DFT results

Calculations on monoclinic ordered Ba0.5Ca0.5Al4 (C2/m) with GGA-PBE yield an average distance from the Ca site to its 16 nearest neighbors of 3.510 Å. Calculations on SnSeS (P1) with r2SCAN+D3(BJ) (remark: doubtful) yield an electron effective mass m* of 0.33 mₑ. With WC, we obtain for tetragonal indium gold selenide (InAuSe) (P4/mmm) (remark: doubtful) a N(E) within ~0.2 eV of EF of 0.518 states/eV per atom and an average band velocity magnitude at EF of 6.416 10⁵ m/s. Calculations on an atomically thin sheet of ordered W0.5Mo0.5S1.5Se0.5 (uniaxial strain εyy = -0.8%, y in-plane and ⊥ shortest lattice vector) with GFN1-xTB (tight binding) yield a strain-induced change in total energy of 0.586 meV atom⁻¹ and a 2D uniaxial stress σ (positive in tension) of -0.776 N/m. With GGA-PBE, we obtain for trigonal indium gallium aluminum nitride (InGaAlN3) (P3m1) (+1.5% (11-20) biaxial strain) a frequency of the lowest Γ-point optical mode (negative values denote imaginary frequencies) of 82.34 cm⁻¹, a mean electronic dielectric constant ε∞ of 8.304 and a static refractive index n(0) averaged over directions of 2.882. Calculations on σ-Ta2Al (P42/mnm) (at 10 GPa) with EAM (force field) yield a mean atomic volume of 17 Å^3/atom. Calculations on tetragonal CSiO4 (I41md) (ε_[110] = -1.2%, uniaxial) with mBJ yield an electron effective mass m* of 0.49 mₑ. With SevenNet-l3i5 (machine-learned potential), we obtain for orthorhombic cerium gold silicide (CeAu4Si2) (Cmmm) (-3% (100) biaxial strain) a strain-induced change in total energy of 12.80 meV atom⁻¹ and an average of the two in-plane principal stresses (tension taken as positive) of -3.877 GPa. Calculations on HgZnSTe (P3m1) with LDA yield a mean atomic volume of 25 Å^3/atom. Calculations on cubic Li2LaSn intermetallic (Fm-3m) with r²SCAN yield an E_form of -0.5 eV per atom. Calculations on orthorhombic Ga3NAs2 (Imm2) with r²SCAN yield a N(E) within ~0.2 eV of EF of 0.013 states/eV per atom. With PET-OMat-S+D3(BJ) (machine-learned potential), we obtain for orthorhombic ordered ZnSe0.2Te0.8 (Imm2) (+0.75% (001) biaxial strain) a strain-induced change in total energy of 0.546 meV atom⁻¹ and an average of the two in-plane principal stresses (tension taken as positive) of 0.422 GPa.